Calculated properties

According to DD-r2SCAN, vanadium (V, which isn't a vacancy) on Si's site in 4H-SiC (P63mc) (on the quasi-cubic site of Si, net spin 0 μB at charge +1 and 1 μB at charge 0) (remark: such values missed their lab check) has a vertical emission energy if radiative (electron capture at charge +1) of 1.94 eV, a vertical photoionization energy (electron release from charge 0) of 2.66 eV, a vertical emission energy if radiative (hole capture at charge 0) of 0.84 eV and a vertical photoionization energy (hole release from charge +1) of 1.56 eV.
According to HSE06, interstitial Y in diamond cubic Si (Fd-3m) (net spin 0 μB at charge +3 and 1 μB at charge +2) (remark: such energies were too low in their lab check) has a vertical emission energy if radiative (electron capture at charge +3) of 0.82 eV, a vertical photoionization energy (electron release from charge +2) of 0.95 eV, a vertical emission energy if radiative (hole capture at charge +2) of 0.19 eV and a vertical photoionization energy (hole release from charge +3) of 0.32 eV.